Calculated properties

We ran rev-vdW-DF2//r2SCAN+rVV10 on N2 on amorphous SiO2 with 4.1 Si-CH3 groups/nm² (molecularly adsorbed at 0.69 per nm²) (remark: not checked against measurements; one small patch, and a learned potential made the glass) and found that its adsorbate binding energy E_b (more negative = stronger binding) is -0.18 eV.